Formula, Symmetry, Theory, Remark, Highest zone-center phonon frequency [cm-1]
W2CoPtSi2, R-3m, MACE-MPA-0 (machine-learned potential), doubtful: it relaxed to a cell whose proportions differ from the given one's by over 8%; without LO-TO splitting, 302
TaSn₂AlO₆, No. 225, SevenNet-0 (machine-learned potential), without LO-TO splitting, 869